Calculated properties

HISS predicts that Co3 Ir1 Nb4 Pb4 (space group P-43m, No. 215) has an orientationally averaged effective hole mass (harmonic average) of 0.473 m0, a G_H of 73.07 GPa, a Hill Young's modulus E_H of 192.8 GPa, a maximum phonon frequency at Γ (simulation cell) of 274.7 1/cm, a ΔH_mix relative to NbIrPb (F-43m) and NbCoPb (F-43m) of 17.39 meV/atom and a ν (Hill average) of 0.320.